rSCAN predicts that tetragonal ordered Ba0.25Sr0.5Ca0.25O (P4/mmm, #123) (remark: doubtful: the cell and its end members may not have kept one structure) has an alloy formation enthalpy from the Pm-3m parent compounds Sr3CaO4 and Ba3CaO4 of 35.46 meV/atom.